Calculated properties

Q: What does r²SCAN give for Cu5Si3 (space group I4/mcm, no. 140)?
A: The total magnetic moment per atom is 0.00 μB/atom.

Task: estimate the r2SCAN+rVV10 result for Ga2GeTe4 (space group P1).
Answer: total magnetic moment per atom 0.00 μB/atom

Q: What does r²SCAN give for YAg2O4 (space group C2/c, no. 15)?
A: The total magnetic moment per atom is 0.00 μB/atom.

Task: estimate the r²SCAN result for LaCu5Si (space group Cmcm, no. 63).
Answer: total magnetic moment per atom 0.00 μB/atom

Q: What does r²SCAN give for SrYO(BO3) (space group Pnma, no. 62)?
A: The total magnetic moment per atom is 0.00 μB/atom.

Task: estimate the r²SCAN result for Nb3Mn5Al2 (space group I4/m).
Answer: total magnetic moment per atom 1.11 μB/atom

Task: estimate the r²SCAN result for K2Na3B3 (space group P4/mmm, no. 123).
Answer: total magnetic moment per atom 0.00 μB/atom

Q: What does r²SCAN give for MgSi(BO3)2 (space group R-3, no. 148)?
A: The total magnetic moment per atom is 0.00 μB/atom.

Q: What does r²SCAN give for Pt2IrO6 (space group Pmn21, no. 31) (remark: the magnetic order is undecided)?
A: The total magnetic moment per atom is 0.08 μB/atom.

Q: What does HSE06+D3 give for MgGe(OH)6 (space group R-3)?
A: The total magnetic moment per atom is 0.00 μB/atom.

Q: What does r2SCAN+rVV10 give for Tl2CuFeGa2Te6 (space group P-4m2, no. 115)?
A: The total magnetic moment per atom is 0.00 μB/atom.

Q: What does r2SCAN+rVV10 give for CdZnSn2Sb4 (space group I-4)?
A: The total magnetic moment per atom is 0.00 μB/atom.